Computed values

- hexafluoroacetylacetone (enol) adsorbed on bare bixbyite Y2O3(111), coverage 0.52 × 10¹⁴ cm⁻², molecular state: r²SCAN+rVV10 (remark: at best metastable, as a reacted form is lower in r2SCAN+rVV10) shortest bond length between an O atom of the adsorbate and an Y atom of the surface 2.46 angstrom, shortest bond length between an F atom of the adsorbate and an Y atom of the surface 2.57 angstrom, shortest bond length between an C atom of the adsorbate and an O atom of the surface 1.38 angstrom